First-principles data

When Na2RuCl6 (P21/c) is calculated with r2SCAN, the avg. Bader charge (Na) is 0.90 e, the avg. Bader charge (Ru) is 1.43 e and the avg. Bader charge (Cl) is -0.54 e. When Y2MgNi2 (P4/mbm) is calculated with r2SCAN, the avg. Bader charge (Y) is 1.47 e, the avg. Bader charge (Mg) is 0.91 e and the avg. Bader charge (Ni) is -1.92 e. We ran r2SCAN on Ba5Ni2 (C2/c) and found that its avg. Bader charge (Ba) is 0.68 e and its avg. Bader charge (Ni) is -1.69 e. We ran r²SCAN+rVV10 on C9H19B10N (P-1) and found that its avg. Bader charge (C) is -0.28 e, its avg. Bader charge (H) is -0.25 e, its avg. Bader charge (B) is 0.84 e and its avg. Bader charge (N) is -1.10 e. We ran r2SCAN on Ti2PtAl (Immm) and found that its avg. Bader charge (Ti) is 1.14 e, its avg. Bader charge (Pt) is -2.78 e and its avg. Bader charge (Al) is 0.50 e. We ran r²SCAN+rVV10 on Rb3HgGe2Br9 (P-3m1) and found that its avg. Bader charge (Rb) is 0.89 e, its avg. Bader charge (Hg) is 0.72 e, its avg. Bader charge (Ge) is 1.01 e and its avg. Bader charge (Br) is -0.60 e. When SrAsS3 (P21/c) is calculated with r²SCAN+rVV10, the avg. Bader charge (Sr) is 1.58 e, the avg. Bader charge (As) is 0.92 e and the avg. Bader charge (S) is -0.83 e. We ran r2SCAN on Sr2Mg3In2 (C2/m) and found that its avg. Bader charge (Sr) is 1.28 e, its avg. Bader charge (Mg) is 0.84 e and its avg. Bader charge (In) is -2.53 e. When FrK2VO4 (I-42m) is calculated with r²SCAN+U, the avg. Bader charge (Fr) is 0.88 e, the avg. Bader charge (K) is 0.85 e, the avg. Bader charge (V) is 2.24 e and the avg. Bader charge (O) is -1.20 e. When MgMoRh6 (P4/mmm) is calculated with r2SCAN, the avg. Bader charge (Mg) is 1.61 e, the avg. Bader charge (Mo) is 1.09 e and the avg. Bader charge (Rh) is -0.45 e. We ran r2SCAN on Ca2Cu3Al2 (C2/m) and found that its avg. Bader charge (Ca) is 1.33 e, its avg. Bader charge (Cu) is -1.32 e and its avg. Bader charge (Al) is 0.65 e. When ScHfZr4Ge4 (P4/m) is calculated with r2SCAN, the avg. Bader charge (Sc) is 1.33 e, the avg. Bader charge (Hf) is 0.86 e, the avg. Bader charge (Zr) is 1.17 e and the avg. Bader charge (Ge) is -1.71 e. We ran r²SCAN+rVV10 on Sb5O7I (P-62c) and found that its avg. Bader charge (Sb) is 1.94 e, its avg. Bader charge (O) is -1.30 e and its avg. Bader charge (I) is -0.65 e. We ran r²SCAN+rVV10 on C14H4N4F6 (P-1) and found that its avg. Bader charge (C) is 0.61 e, its avg. Bader charge (H) is 0.13 e, its avg. Bader charge (N) is -1.24 e and its avg. Bader charge (F) is -0.68 e. When AgZn2Ga4 (P1) is calculated with r2SCAN, the avg. Bader charge (Ag) is -0.29 e, the avg. Bader charge (Zn) is 0.02 e and the avg. Bader charge (Ga) is 0.06 e. We ran r2SCAN on Sr2NiRhSn4 (Amm2) and found that its avg. Bader charge (Sr) is 1.35 e, its avg. Bader charge (Ni) is -0.63 e, its avg. Bader charge (Rh) is -1.10 e and its avg. Bader charge (Sn) is -0.24 e.